{"compound": "Ni1 Os1 S4", "space_group": "P21/c", "method": "r²SCAN", "spin polarisation of a current along its best direction [%]": 0.0, "largest altermagnetic splitting [eV]": 0.00, "mean altermagnetic splitting [eV]": 0.000, "lead of the best altermagnetic order over the best other [meV per magnetic atom]": -11.6}